PET-OMat-S (machine-learned potential) run on NiAlMo8Ta2 (space group P-1) finished: modulus of rigidity (Hill average) = 75.26 GPa, aggregate Young's modulus Y (VRH) = 201.8 GPa, polycrystalline Poisson's ratio ν (Hill average) = 0.341, polycrystalline P-wave velocity = 5.405 km/s, transverse acoustic velocity v_T in polycrystalline form = 2.657 km/s, Debye temperature from elastic constants = 354.2 K
Stillinger-Weber (force field) run on ZnHg5S2Te4 (space group Cm) finished: modulus of rigidity (Hill average) = 16.95 GPa, aggregate Young's modulus Y (VRH) = 45.88 GPa, polycrystalline Poisson's ratio ν (Hill average) = 0.353, polycrystalline P-wave velocity = 3.119 km/s, transverse acoustic velocity v_T in polycrystalline form = 1.486 km/s, Debye temperature from elastic constants = 160.8 K
MACE-MPA-0 (machine-learned potential) run on CoFe (space group Pnma), on the lattice of CoRh finished: modulus of rigidity (Hill average) = 27.40 GPa, aggregate Young's modulus Y (VRH) = 76.72 GPa, polycrystalline Poisson's ratio ν (Hill average) = 0.400, polycrystalline P-wave velocity = 4.687 km/s, transverse acoustic velocity v_T in polycrystalline form = 1.912 km/s, Debye temperature from elastic constants = 276.1 K
PET-MAD-S 1.6 (machine-learned potential) run on HgPbSe2 (space group P3m1) finished: modulus of rigidity (Hill average) = 12.21 GPa, aggregate Young's modulus Y (VRH) = 33.12 GPa, polycrystalline Poisson's ratio ν (Hill average) = 0.356, polycrystalline P-wave velocity = 2.652 km/s, transverse acoustic velocity v_T in polycrystalline form = 1.253 km/s, Debye temperature from elastic constants = 134.8 K
LDA run on ZnPb2S3 (space group Immm) finished: modulus of rigidity (Hill average) = 17.62 GPa, aggregate Young's modulus Y (VRH) = 48.80 GPa, polycrystalline Poisson's ratio ν (Hill average) = 0.385, polycrystalline P-wave velocity = 3.561 km/s, transverse acoustic velocity v_T in polycrystalline form = 1.541 km/s, Debye temperature from elastic constants = 186.4 K
EAM (force field) run on NiCoZr (space group Cmcm) finished: modulus of rigidity (Hill average) = 48.55 GPa, aggregate Young's modulus Y (VRH) = 131.6 GPa, polycrystalline Poisson's ratio ν (Hill average) = 0.355, polycrystalline P-wave velocity = 5.138 km/s, transverse acoustic velocity v_T in polycrystalline form = 2.433 km/s, Debye temperature from elastic constants = 337.4 K
r²SCAN run on BiCaCs (space group P4/nmm), at 3 GPa finished: modulus of rigidity (Hill average) = 7.16 GPa, aggregate Young's modulus Y (VRH) = 19.88 GPa, single-crystal elastic constant C11 = 47.22 GPa, single-crystal elastic constant C12 = 17.46 GPa, single-crystal elastic constant C13 = 23.17 GPa
PET-OMat-S (machine-learned potential) run on Ta2Mo2AgCu3 (space group P4mm) finished: modulus of rigidity (Hill average) = 51.82 GPa, aggregate Young's modulus Y (VRH) = 140.3 GPa, single-crystal elastic constant C11 = 217.3 GPa, single-crystal elastic constant C12 = 177.2 GPa, single-crystal elastic constant C13 = 97.10 GPa, single-crystal elastic constant C33 = 262.5 GPa
PET-OMAD-S (machine-learned potential) run on Y4SeS3 (space group Cmmm) finished: modulus of rigidity (Hill average) = 38.84 GPa, aggregate Young's modulus Y (VRH) = 102.5 GPa, polycrystalline Poisson's ratio ν (Hill average) = 0.319, polycrystalline P-wave velocity = 5.276 km/s, transverse acoustic velocity v_T in polycrystalline form = 2.718 km/s, Debye temperature from elastic constants = 328.7 K
EAM (force field) run on Pt2Pd3Cu (space group P4/mmm) finished: modulus of rigidity (Hill average) = 59.87 GPa, aggregate Young's modulus Y (VRH) = 163.3 GPa, single-crystal elastic constant C11 = 301.6 GPa, single-crystal elastic constant C12 = 138.9 GPa, single-crystal elastic constant C13 = 174.2 GPa, single-crystal elastic constant C33 = 228.6 GPa
rev-vdW-DF2 run on Zn2Al2S2Se3 (space group P-3m1) finished: modulus of rigidity (Hill average) = 22.49 GPa, aggregate Young's modulus Y (VRH) = 57.28 GPa, single-crystal elastic constant C11 = 104.2 GPa, single-crystal elastic constant C12 = 37.84 GPa, single-crystal elastic constant C13 = 15.40 GPa
PET-OMat-S (machine-learned potential) run on CoPdFe6Pt2Ni6 (space group Cm) finished: modulus of rigidity (Hill average) = 115.3 GPa, aggregate Young's modulus Y (VRH) = 298.7 GPa, polycrystalline Poisson's ratio ν (Hill average) = 0.295, polycrystalline P-wave velocity = 5.941 km/s, transverse acoustic velocity v_T in polycrystalline form = 3.202 km/s, Debye temperature from elastic constants = 471.9 K